Computed values

largely disordered Sr on top of ZrO2, with 7 interfacial O atoms per nm²; r2SCAN (remark: a learned potential made the glass; this method failed its lab check); Φm,eff 3.509 eV
Tc3Ni on amorphous ZrO2; r2SCAN (remark: a learned potential made the glass; this method failed a lab check: effective work function on HfO₂); Φm,eff 4.263 eV
NiY on top of Al2O3; r2SCAN (remark: a learned potential made the glass; this method failed a lab check: effective work function on HfO₂); Φm,eff 3.423 eV
crystalline HfScN2 on amorphous ZrO2 with 4.5 O/nm² between them; r2SCAN (remark: a learned potential made the glass; this method failed its lab check); Φm,eff 4.114 eV